Simulation summary

* PdPtRuTa (space group No. 47), Pd_Pt⁰ center, pure-element reservoirs, 32-atom supercell: r2SCAN+SOC (remark: doubtful: it includes the strain energy of another functional's geometry) E_f 0.55 eV
* InZn3Ca4 (space group No. 139), Ca_In⁰ center, pure-element reservoirs, 32-atom supercell: DFT (r2SCAN) (remark: doubtful) E_f 1.91 eV